formula & system & theory & remark & result \\
\hline
reaction of adsorbed IrCl3 with adsorbed BH2 to form adsorbed IrCl2 and BH2Cl on Ir(111) & - & harmonic transition-state theory on RPBE//rev-vdW-DF2 & only an estimate, as no saddle converged; further bonds break past the saddle & log10 of the forward rate constant in s⁻¹ (200 °C, per site at unit coverages) 4.9; log10 of the forward rate constant in s⁻¹ (300 °C, per site at unit coverages) 6.3; log10 of the forward rate constant in s⁻¹ (400 °C, per site at unit coverages) 7.3 \\
reaction RuO(tmm)* → RuO* + tmm* on Ru(10-11) & tmm: trimethylenemethane & harmonic transition-state theory on optB88-vdW//rev-vdW-DF2 & the same calculation in rev-vdW-DF2 missed its lab check on barriers; DFT didn't follow the whole path & log10 of the forward rate constant in s⁻¹ (200 °C) 6.5; log10 of the forward rate constant in s⁻¹ (300 °C) 7.7; log10 of the forward rate constant in s⁻¹ (400 °C) 8.5; log10 of the backward rate constant in s⁻¹ (300 °C, per site at unit coverages) 8.4 \\
the reaction Al(C2H5)I* → AlI* + C2H5* on Al-terminated Al3Ti(110) & - & harmonic transition-state theory on RPBE//rev-vdW-DF2 & - & log10 of the forward rate constant in s⁻¹ (200 °C) 7.0; log10 of the forward rate constant in s⁻¹ (300 °C) 7.9; log10 of the forward rate constant in s⁻¹ (400 °C) 8.6; log10 of the backward rate constant in s⁻¹ (300 °C, per site at unit coverages) 10.9 \\
reaction cyclo[C(CH2CH3)(Si)CHCHCHCH]* → (EtCp)* + Si* on Ni-terminated δ-Ni2Si(100) (axes b < a < c) & - & harmonic transition-state theory on rev-vdW-DF2 & this method missed its lab check on barriers & log10 of the forward rate constant in s⁻¹ (200 °C) 6.0; log10 of the forward rate constant in s⁻¹ (300 °C) 7.3; log10 of the forward rate constant in s⁻¹ (400 °C) 8.3 \\